DFT results

compound, space group, system, theory, remark, result
Fe3Mn5Pt8, "Amm2, No. 38", -, DFT-r2SCAN, not the ground state, D(E) averaged from about 0.4 eV below to about 0.4 eV above E_F 0.495 states/eV per atom; spin polarization ratio near the Fermi energy -32.84 %; largest atomic spin magnetic moment 3.974 μB
Fe2PtRu, "P4/mmm, No. 123", -0.8% uniaxial strain along [110], DFT-PBEsol, -, "D(E) averaged from about 0.4 eV below to about 0.4 eV above E_F 1.063 states/eV per atom; largest atomic spin magnetic moment 2.477 μB; strain energy 0.866 meV per atom; uniaxial stress (+ tensile, − compressive) -2.371 GPa"
Ba2FeNbO6, P4/mmm, P4/mmm order with 33% unlike pairs, DFT-PBEsol, not the ground state, D(E) averaged from about 0.4 eV below to about 0.4 eV above E_F 0.225 states/eV per atom; spin polarization ratio near the Fermi energy -40.18 %; largest atomic spin magnetic moment 3.299 μB
C2MoSiTi2, "P-6m2, No. 187", -, DFT-r2SCAN, "doubtful: the average over energy may be far from the value at the Fermi level itself, and can even change the other way", D(E) averaged from about 0.4 eV below to about 0.4 eV above E_F 0.407 states/eV per atom
Si2Sn, "P3m1, No. 156", -, MS2, doubtful, D(E) averaged from about 0.4 eV below to about 0.4 eV above E_F 0.120 states/eV per atom
B5In3N8, "P3m1, No. 156", -, DFT (LDA), -, D(E) averaged from about 0.4 eV below to about 0.4 eV above E_F 0.260 states/eV per atom
Co3NiSi8, "R-3m, No. 166", -1% biaxial strain in the (0001) plane, DFT (LDA), -, D(E) averaged from about 0.4 eV below to about 0.4 eV above E_F 0.255 states/eV per atom; strain energy 2.862 meV per atom; average of the two in-plane principal stresses (tension taken as positive) -3.733 GPa
HfS5Se5V4, "P3m1, No. 156", -, PBE+D3(BJ), doubtful, D(E) averaged from about 0.4 eV below to about 0.4 eV above E_F 0.600 states/eV per atom; spin polarization ratio near the Fermi energy 33.91 %
GaLi2Mn3O8, "R-3m, No. 166", +0.75% shear strain between [11-20] and [0001], DFT-PBEsol, -, D(E) averaged from about 0.4 eV below to about 0.4 eV above E_F 0.247 states/eV per atom; spin polarization ratio near the Fermi energy -95.47 %; largest atomic spin magnetic moment 2.510 μB; strain energy 0.100 meV per atom; τ 0.448 GPa
S3Se4Sn4Te, "P3m1, No. 156", -, rev-vdW-DF2, -, D(E) averaged from about 0.4 eV below to about 0.4 eV above E_F 0.450 states/eV per atom
SiV, "F-43m, No. 216", -, PBE+D2, -, D(E) averaged from about 0.4 eV below to about 0.4 eV above E_F 1.349 states/eV per atom; spin polarization ratio near the Fermi energy 41.29 %; largest atomic spin magnetic moment 0.572 μB
NbMo3Se8, Pmm2, "-2.25% biaxial strain in the (001) plane, other dimensions held", vdW-DF2, doubtful, D(E) averaged from about 0.4 eV below to about 0.4 eV above E_F 0.277 states/eV per atom
HfN6Ti2W3, "P3m1, No. 156", "+2% biaxial strain in the (0001) plane, other dimensions held", DFT-PBE, -, D(E) averaged from about 0.4 eV below to about 0.4 eV above E_F 0.406 states/eV per atom
ZrN, P63/mmc, started as NiAs type, DFT-PBEsol, -, D(E) averaged from about 0.4 eV below to about 0.4 eV above E_F 0.368 states/eV per atom
MoN2W, "Cc, No. 9", -1% biaxial strain in the (001) plane, DFT-r2SCAN, -, D(E) averaged from about 0.4 eV below to about 0.4 eV above E_F 0.336 states/eV per atom; strain energy 3.573 meV per atom; average of the two in-plane principal stresses (tension taken as positive) -5.361 GPa
AlB5N4P2, "P3m1, No. 156", -, PBE+D3(BJ), -, D(E) averaged from about 0.4 eV below to about 0.4 eV above E_F 0.150 states/eV per atom
HfMn3Fe3SiGe5, P2, "+1.6% biaxial strain in the (100) plane, other dimensions held", AM05, -, D(E) averaged from about 0.4 eV below to about 0.4 eV above E_F 0.716 states/eV per atom; spin polarization ratio near the Fermi energy -22.87 %; largest atomic spin magnetic moment 1.863 μB
C6Mo3NbW2, "P3m1, No. 156", +4.5% uniaxial strain along [11-20], DFT-PBE, -, "D(E) averaged from about 0.4 eV below to about 0.4 eV above E_F 0.296 states/eV per atom; strain energy 28.88 meV per atom; uniaxial stress (+ tensile, − compressive) 19.43 GPa"
WSn2TaS8, P3m1, -, r2SCAN+rVV10, -, D(E) averaged from about 0.4 eV below to about 0.4 eV above E_F 0.203 states/eV per atom
AlC2Mo3 MAX phase, -, -2.4% biaxial strain in the (0001) plane, DFT-r2SCAN, -, D(E) averaged from about 0.4 eV below to about 0.4 eV above E_F 0.749 states/eV per atom; average of the two in-plane principal stresses (tension taken as positive) -8.915 GPa
CTa, "P3m1, No. 156", at 6 GPa, DFT-PBE, -, D(E) averaged from about 0.4 eV below to about 0.4 eV above E_F 0.388 states/eV per atom
Ag3Co2Cu11, "P3m1, No. 156", -, DFT (LDA), -, D(E) averaged from about 0.4 eV below to about 0.4 eV above E_F 0.510 states/eV per atom; spin polarization ratio near the Fermi energy -36.97 %; largest atomic spin magnetic moment 1.518 μB
NbS7SeW3, "P3m1, No. 156", -, optB86b-vdW, -, D(E) averaged from about 0.4 eV below to about 0.4 eV above E_F 0.192 states/eV per atom
SbSn, "P6_3/mmc, No. 194", -, DFT (LDA), -, D(E) averaged from about 0.4 eV below to about 0.4 eV above E_F 0.474 states/eV per atom
Mo3ReS4Te4, "Pm, No. 6", at 1 GPa, rev-vdW-DF2, -, D(E) averaged from about 0.4 eV below to about 0.4 eV above E_F 0.359 states/eV per atom
O8SiWZr2, "R3m, No. 160", +0.75% uniaxial strain along [0001], DFT-PBEsol, "doubtful: the average over energy may be far from the value at the Fermi level itself, and can even change the other way", D(E) averaged from about 0.4 eV below to about 0.4 eV above E_F 0.345 states/eV per atom
body-centered cubic Sn, -, -, DFT (LDA), -, D(E) averaged from about 0.4 eV below to about 0.4 eV above E_F 0.596 states/eV per atom
AlB2P3, P3m1, -, DFT (LDA), -, D(E) averaged from about 0.4 eV below to about 0.4 eV above E_F 0.177 states/eV per atom
HfZrCN, Cm, -, DFT-r2SCAN, -, D(E) averaged from about 0.4 eV below to about 0.4 eV above E_F 0.291 states/eV per atom
Nb2O8TaTi, "Cm, No. 8", on the lattice of Nb2TiVO8, DFT-r2SCAN, -, D(E) averaged from about 0.4 eV below to about 0.4 eV above E_F 0.155 states/eV per atom
NbW2MoS8, P-6m2, -, GFN1-xTB (tight binding), -, D(E) averaged from about 0.4 eV below to about 0.4 eV above E_F 0.241 states/eV per atom; modulus of rigidity (Hill average) 27.14 GPa; Young's modulus (Voigt–Reuss–Hill average) 70.51 GPa; elastic modulus C11 167.4 GPa; elastic modulus C12 40.54 GPa; elastic modulus C13 14.14 GPa
Zr3O, R32, -, DFT-PBE, -, D(E) averaged from about 0.4 eV below to about 0.4 eV above E_F 0.653 states/eV per atom